Simulation summary

* adsorbate-free Ru(0001) surface, ordered monolayer of the alcohol C8H18O (R-OH → RO* + ½ H2, R = octyl), 4.54 molecules per nm², 2 per cell: rev-vdW-DF2 (remark: not checked against measurements) reaction energy per molecule relative to the uncoated surface and gas-phase molecules (negative = favorable) -1.35 eV, area-normalised energy of reaction between the uncoated substrate and the vapour (negative when exothermic) -6.1 eV/nm², substrate workfunction (WF) before SAM deposition 5.34 eV
* CaAg2 in Imma, r2SCAN structure, axes a < b < c: LAK ballistic conductance per unit area across the (001) plane 0.479 ×10¹⁵ S/m², ballistic conductance per unit area across the (100) plane 0.550 ×10¹⁵ S/m², ballistic conductance per unit area across the (010) plane 0.414 ×10¹⁵ S/m², ballistic conductance per unit area across the (110) plane 0.545 ×10¹⁵ S/m², ballistic conductance per unit area across the (101) plane 0.544 ×10¹⁵ S/m², ballistic conductance per unit area across the (011) plane 0.446 ×10¹⁵ S/m²
* gas-phase reaction Mo(N(CH3)2)4 → MoH(N(CH3)2)3 + CH3NCH2: transition-state theory on CCSD(T)//PBE0-D3(BJ) with Lindemann falloff (remark: the same calculation in ωB97M-V missed its lab check on main-group rates; the saddle lies below the separated products; a ground state's spin is unsure; the products need a change of spin) log10 of the rate constant in s⁻¹ at 300 °C in 100 Pa of N2 3.6
* amorphous InGaZnO4 with a low mass density of 4.75 g cm⁻³, In atom (with a share of the trapped electrons; neighbours O at 2.11, 2.16, 2.37 and 2.44 Å; nearest metal Zn at 2.63 Å; 4.04 Å from the defect) at an O vacancy holding one H (charge -1; as H on metal; the missing O was bonded to 1 In and 3 Zn; nearest metals Zn at 1.7 Å, In at 2.0 Å, Zn at 2.3 Å, Zn at 3.1 Å and Zn at 3.2 Å): r²SCAN ΔSCF (remark: not checked against measurements; a learned potential made the glass; it may ionize in a larger cell; metals trap two of the electrons, and in HSE06 such forms are almost never as stable as charge +1; without the cell's charged background, about 0.2 eV higher per unit of positive charge) indium 3d core-level binding energy minus its mean value in the film without defects -0.91 eV
* heavily B-doped Si3Ge (P-4m2) with 3.12% substitution on the Ge sublattice (3.8×10²⁰ cm⁻³), ordered alloy, periodic array of neutral dopants, at the undoped r2SCAN lattice, no spin-orbit coupling: LAK on r²SCAN geometries (remark: not checked against measurements) Fermi energy below the valence band edge for jellium doping of the pure host to the same hole density 0.182 eV
* layered hexagonal Al0.75Sc0.25N alloyed with La (8.33% of the cation sublattice), flat layers imposed, clamped to the wurtzite phase's (0001) plane at +1% biaxial strain, one quasi-random Al32Sc12La4N48 cell: r²SCAN+rVV10 effective coordination number around Al 3.5, mean bond length around Al 1.876 Å, effective coordination number around La 4.4, mean bond length around La 2.282 Å, effective coordination number around Sc 4.1, mean bond length around Sc 2.057 Å
* gaseous Ta(CH2Ph)Cl3, name: (benzyl)trichlorotantalum: ωB97M-V//ωB97X-D3(BJ) (remark: not checked against measurements) first adiabatic ionization energy 6.40 eV
* amorphous Si3N4, surface groups: 4.3 NH2/nm² + 4.3 NH/nm², reaction N-H* + MoCl5 → N-MoCl4* + HCl at a full inhibitor layer of 1,2,4-triazole (bound by triazole + NH2* → C2H2N3* + NH3; 3.4 per nm²), less one molecule per cell,, 1.16 nm² cell: HSE06-D3(BJ)//r²SCAN+rVV10 (remark: not checked against measurements; its edge-sharing tetrahedra may be unusually reactive; one patch of a glass that a learned potential made; the slab has a lower form) E(adsorbed products) − E(separated reactants) -0.66 eV, reaction energy between isolated reactants and isolated products -0.41 eV
* *Al(C2H5)2 + *RhCl3 → *Al(C2H5)2Cl + *RhCl2 on the mixed Al/Rh-terminated RhAl(110) surface: optB88-vdW//rev-vdW-DF2 (remark: this method puts whole depositions too far uphill) reaction energy for separately adsorbed reactants and products -1.06 eV
* gaseous HfMeCl2, name: dichloro(methyl)hafnium: binary-encounter-Bethe (BEB) theory on Hartree-Fock orbitals with an ωB97M-V threshold (remark: not checked against measurements; Hartree-Fock's electronic state may differ from DFT's) total electron-impact ionization cross section Q_ion(50 eV) 12.9 Å², total electron-impact ionization cross section Q_ion(70 eV) 13.4 Å², total electron-impact ionization cross section Q_ion(100 eV) 12.9 Å², total electron-impact ionization cross section Q_ion(200 eV) 10.0 Å², total electron-impact ionization cross section Q_ion(500 eV) 5.76 Å², total electron-impact ionization cross section Q_ion(1000 eV) 3.47 Å²
* clean TiN(100), C atom (bonded to 3 H and N; one of 6 alike) of intact adsorbed SiH(NMe2)3, coverage 0.86 per nm²: r²SCAN ΔSCF on r²SCAN+rVV10 geometries (remark: not checked against measurements; the hole is probably overscreened in this small cell) ΔEB(C 1s) relative to gas-phase 3DMAS (C bound to 3 H and N), with Φ of the adsorbate-free surface added to the adsorbate's EB -1.74 eV, final-state (screening) part of the C 1s shift (relative to C bonded to 3 H and N in gaseous SiH(NMe2)3, after adding the adsorbate-free surface's work function) -2.02 eV
* fluorine-passivated Si(100)-2×1 surface with one fluorine atom on each dimer atom, etch step Cl2(g) → Cl (on a further Si) + Cl (on a further Si), with the surface's Si-Si parted (the first reaction of Cl2 near the Si-Si back bond of (*Si)SiF3; once the site has reacted with 2 F2), 1.18 nm² cell: transition-state theory on rev-vdW-DF2//r²SCAN+rVV10 (remark: r2SCAN+rVV10 missed its lab check on barriers; a lower path may exist; another bond may react more easily) log10(r/s⁻¹) for barrier crossing per vacant site from the gas at 1 Torr and 25 °C -1.4, log10(r/s⁻¹) for barrier crossing per vacant site from the gas at 1 Torr and 250 °C 0.2, log10(r/s⁻¹) for barrier crossing per vacant site from the gas at 1 Torr and 600 °C 1.2, log10 of the rate constant in s⁻¹ for passage from the adsorbed state through the TS at 25 °C 5.1, log10 of the rate constant in s⁻¹ for passage from the adsorbed state through the TS at 250 °C 7.9
* perovskite SrHfO3 supercell of 8 formula units with 1 O replaced by N and another 1 by F, lowest arrangement found, stress-free, space group P1, pseudocubic axes a ≤ b ≤ c: PBEsol on r²SCAN+rVV10 geometries (remark: not checked against measurements) mean O Born charge Z* parallel to a -2.79 e, average O Born charge Z* parallel to b -2.81 e, average c-axis Born charge of oxygen -2.58 e, mean N Born charge Z* parallel to a -1.95 e, average N Born charge Z* parallel to b -1.97 e, average c-axis Born charge of nitrogen -5.00 e
* loss of a C atom from CH2C* to the Si-terminated NiSi2(111) surface, leaving CH2* + C*: harmonic transition-state theory on rev-vdW-DF2 (remark: this method missed its lab check on barriers; the surface itself rearranges; a much lower path may exist) log10 k_fwd (s⁻¹) at 200 °C -12.7, log10 k_fwd (s⁻¹) at 300 °C -8.2, log10 k_fwd (s⁻¹) at 400 °C -5.0, log10(k_rev/s⁻¹) at 300 °C, per site at unit coverages 3.9
* Sr- and Mo-codoped o-ZrO2 (Pca2₁), Sr at 3.12% and Mo at 3.12% of the cation sublattice, stress-free, one quasi-random Zr30SrMoO64 cell: r2SCAN (remark: not checked against measurements) mean electronic dielectric constant 5.10
* amorphous indium gallium zinc oxide with an atomic ratio of In:Ga:Zn = 2:1:2, Zn atom (bonded to 3 O and 1 H; to 4 O without the defect; 1.73 Å from the defect) at an O vacancy holding two H (charge +2; as one H on metal and a hydroxyl; the missing O was bonded to 1 In, 1 Ga and 2 Zn; nearest metals Zn at 1.8 Å, Zn at 2.0 Å, Ga at 2.2 Å, In at 2.9 Å and Zn at 3.3 Å): r2SCAN (remark: such values missed their lab check; a learned potential made the glass) nuclear quadrupole coupling constant C_Q of ⁶⁷Zn 10.6 MHz, asymmetry parameter of the nuclear quadrupole interaction 0.66
* Cl + Al(CH3)2Cl → HCl + Al(CH2)(CH3)Cl (abstraction, gas phase): r²SCAN-D4//ωB97X-D3(BJ) ΔHr(T = 298 K) -31.2 kJ/mol
* gaseous TiCl3(NHtBu), name: (tert-butylamido)trichlorotitanium: ωB97M-V//ωB97X-D3(BJ) (remark: not checked against measurements) IP_vert 9.57 eV, vertical electron affinity 1.83 eV, electron affinity (adiabatic) 2.40 eV, VDE of the anion 2.82 eV
* the gas-phase dissociative electron attachment e⁻ + InMe(Me-amd) → In(Me-amd) + CH3⁻, Me-amd: N,N'-dimethylacetamidinato: r²SCAN-D4//ωB97X-D3(BJ) (remark: not checked against measurements) reaction threshold energy from thermochemistry at 0 K 1.00 eV
* α-cristobalite SiO2(101) with 4.9 single silanols per nm², band of the rock of CH3 bonded to N (mixed with the bend of OH bonded to Si; umbrella of CH3 bonded to Si; the highest in wavenumber of 4 such; one mode per cell) at the reacting site after the step O-H* + SiMe2(NMe2)2 → O-SiMe2(NMe2)* + HNMe2, 1.6 nm² cell: PBEsol (remark: not checked against measurements; the product may have lower forms; rough, from few k-points) IIR per cell (in-plane, x + y) 56 km/mol
* w-ZnO containing uncompensated V_O at 4.17% of the O sites, stress-free, Zn48O46 cell: HSE06 (remark: not checked against measurements) kt2 (electromechanical coupling) 6.0 %
* isolated Al atom on free-standing monolayer 1H-MoS2 stretched biaxially by 6%, with two closest-spaced S vacancies on opposite faces: rev-vdW-DF2 on r²SCAN+rVV10 geometries (remark: not checked against measurements; leaving the opening costs more) Eb for penetration through the sheet, from the landing site 1.06 eV, out-of-plane migration barrier through the layer, starting at the deepest site 1.15 eV
* bare Ir(111) slab, Cl atom (bonded to Al, and to Ir of the surface; one of 2 alike) of intact adsorbed AlCl3, coverage 0.98 per nm²: PBEsol ΔSCF on r²SCAN+rVV10 geometries (remark: its lab check passed, but had no case like this) Cl 2p3/2 binding energy (referenced to the Fermi level, calibrated to one measured line) 198.50 eV
* SiClCH3(ads) on NiSi(111) with Ni/Si termination: rev-vdW-DF2 (remark: this method missed its lab check) energy of formation from CH4(g), SiH4(g), HCl(g) and H2(g) -1.59 eV
* a single As adatom on bare InAs(110): PBEsol (remark: the same calculation in r2SCAN+rVV10 missed its lab check on barriers) Ea for hopping along the second-fastest diffusion direction 0.879 eV
* Hf0.5Zr0.5O2 in the tetragonal P42/nmc phase with 12.5% tellurium substitution on the cation sublattice, stress-free, one quasi-random Hf14Zr14Te4O64 cell: r2SCAN (remark: not checked against measurements; the tetragonal cell is distorted, and is tetragonal only on average; the cell is held, and may deform if free) mean electronic dielectric constant 5.01
* bare Ru(0001) versus amorphous SiO2 with 4.1 OH per nm², initial uptake of pentakis(dimethylamido)tantalum after the inhibitor (dimethylamino)trimethylsilane (100 Pa; a layer with a one-molecule gap in each cell wherever it stays), precursor at 10 Pa: transition-state theory on optB88-vdW//r²SCAN+rVV10 (no better than guessing on published processes) (remark: r2SCAN+rVV10 missed its lab check on sticking probabilities; first steps on ideal surfaces, not a film's selectivity; one patch of a glass that a learned potential made; the slab has a lower form; this approach missed its lab check on selectivity; uptake on Ru(0001) may be too high; uptake on SiO2 may be too high) orders of magnitude by which uptake on Ru(0001) is faster than on SiO2 at 150 °C 5.4, orders of magnitude by which uptake on Ru(0001) is faster than on SiO2 at 250 °C 5.0
* bare α-Al2O3(0001), surface Al atom (bonded to 3 O, and to O of the adsorbate; 0.3 Å above the adsorbate-free surface's top heavy atom) beside intact adsorbed acetone, coverage 0.73 per nm²: r²SCAN on r²SCAN+rVV10 geometries atoms-in-molecules (AIM) charge on Al in the ground state 2.48 e, atoms-in-molecules (AIM) charge on Al with the core vacancy present and its charge counted 2.99 e
* intermediate in the gas-phase ligand-exchange reaction TaCl5 + AlH3 → TaHCl4 + AlH2Cl, singlet, with both the old and the new bonds: PW6B95-D3(BJ)//ωB97X-D3(BJ) (remark: not checked against measurements) relative enthalpy at 298 K (vs. separated reactants) -132.4 kJ/mol
* gas-phase reaction BCl2(NEt2) → BHCl2 + EtN=CHMe: ωB97M(2)//PBE0-D3(BJ) (remark: not checked against measurements) 298 K reaction enthalpy 214.1 kJ/mol
* tetragonal YC2: r²SCAN + SOC (remark: not checked against measurements) total Fermi surface area, summed over both spins 28.6 Å⁻², Fermi velocity averaged over the Fermi surface 10.5 ×10⁵ m/s, density of states at the Fermi level 0.247 states/(eV atom)
* cubic BAs in F-43m, interstitial Zn, charge +2, no free-carrier scattering, 1e20 defects/cm³, 300 K, relaxation-time approximation: PBEsol (partly with r²SCAN force constants) + T-matrix and Boltzmann transport (remark: the same calculation in r2SCAN missed its lab check on dopants that give free carriers) upper cutoff frequency for 50% of the cumulative phonon thermal conductivity 2.0 THz, phonon MFP at 50% thermal conductivity accumulation 660 nm